* trigonal TiMo<sub>2</sub> (space group P-3m1), (10-11) slab, 8.9 Å thin film: DFT-HSE06 vacuum work function 3.85 eV